rVV10 run on PdP2S6 (C2) finished: mean atomic volume = 21.5 Å3/atom
rVV10 run on Ta2TiPt2Se10 (Cm), sheet, 2 layers finished: work function Φ = 5.28 eV
HSE run on NiPd2Te6 (#162) (remark: doubtful) finished: density of states within about 0.2 eV of the Fermi energy = 0.334 states/eV per atom
PET-OMat-S (machine-learned potential) run on ZnAuMgBa (#160), neutral V_Au defect, relative to the pure elements, supercell of 32 atoms finished: formation enthalpy = 1.66 eV
r²SCAN run on (11-20) Zn2Cd2S3Te surface (#160), t_film = 6.1 Å finished: mean nearest-neighbour distance = 2.405 angstrom, geometric slab thickness excluding atomic radii = 5.224 angstrom, shortest interatomic distance = 2.254 angstrom
GGA-PBEsol run on UCu2P2 (P-3m1), (11-20) surface, 3.8 Å film (remark: doubtful) finished: total magnetic moment per atom = 0.41 Bohr magnetons per atom
r²SCAN run on (010) MoNbTaP3 surface (#38), t_film = 6.5 Å finished: mean nearest-neighbour distance = 2.478 angstrom, geometric slab thickness excluding atomic radii = 6.177 angstrom, shortest interatomic distance = 2.395 angstrom
GGA-PBEsol run on (010) Pd2YbSi surface (#62), t_film = 6.9 Å finished: specific surface energy = 1.68 J m-2
DFT-LDA run on CuCa2O3 (#71), Mg_Cu defect, 1 in every 5 substituted finished: density of states within about 0.4 eV of the Fermi energy = 0.127 states/eV per atom
SevenNet-l3i5 (machine-learned potential) run on V3MnGa2C2 (P3m1) finished: VRH shear modulus G = 49.26 GPa, Young's modulus (Voigt–Reuss–Hill average) = 134.0 GPa, elastic tensor component C11 = 225.9 GPa, elastic tensor component C12 = 125.1 GPa, elastic tensor component C13 = 135.1 GPa, elastic tensor component C33 = 198.0 GPa
GGA-PBEsol run on FeAsTe (P21/c), (100) surface, 11.2 Å film finished: EA = 4.77 eV
PET-MAD-S 1.6+D3(BJ) (machine-learned potential) run on Ga2Cs4H8ClF (#139) finished: enthalpy of formation = -0.60 eV per atom
HSE run on stannite Cu2CdSnSe4 (I-42m) finished: computed largest gap near EF = 0.698 eV, computed energy separation between the highest filled and lowest empty states = 0.698 eV [lab value: band gap = 0.9 eV (stannite, 298 K)]
TM run on Ti4HfN5 (#139), Bi_Hf defect, 1 in every 5 substituted (remark: doubtful: it includes the strain energy of another functional's geometry) finished: substitution energy = 8.79 eV
GGA-PBEsol run on Ir3ZrY2 (#194) finished: mean atomic volume = 18.9 Å3/atom
GGA-PBEsol run on Ba4PtO6 (R-3c), Fe substituting for Pt, 1 in 4 finished: substitution energy = -0.73 eV
GFN1-xTB (tight binding) run on SiGeC2 (#31) finished: incompressibility = 175 GPa
r²SCAN run on Heusler Co2FeGe (#225), Cr_Co defect, 1 in every 16 substituted (remark: doubtful) finished: density of states within about 0.4 eV of the Fermi energy = 0.247 states/eV per atom, degree of spin polarisation around EF = 44.59 %, net μ_spin per cell = 45 Bohr magnetons, largest atomic spin magnetic moment = 3.144 Bohr magnetons
DFT-LDA run on BeSe8 (P1), close pair (remark: doubtful: it includes the strain energy of another functional's geometry) finished: pair interaction energy (negative = attractive) = -0.269 eV
GGA-PBEsol run on InGa3As3Sb (P3m1), Al substituting for Ga (next to 1 As and 3 Sb), 1 in 12 finished: substitution energy = -0.03 eV
SG4 run on Sc2RhGa3 (P63/mmc), Zn substituting for Ga, 1 in 18 (remark: doubtful: the average over energy may be far from the value at the Fermi level itself, and can even change the other way) finished: density of states within about 0.4 eV of the Fermi energy = 0.597 states/eV per atom
Stillinger-Weber (force field) run on Zn5S3Se2 (#44) finished: mean atomic volume = 21.2 Å3/atom
r²SCAN run on (0001) alpha-quartz SiO2 surface, t_film = 7.3 Å finished: valence band maximum below the vacuum level = 8.77 eV [lab value: SiO2 (amorphous): ionisation energy = 9.4 eV]
HSE run on MoSSe, P_Se defect in a sheet, 1 in every 12 substituted finished: computed largest gap near EF = 1.212 eV, computed energy separation between the highest filled and lowest empty states = 0.755 eV, net μ_spin per cell = 1 Bohr magnetons, largest atomic spin magnetic moment = 0.305 Bohr magnetons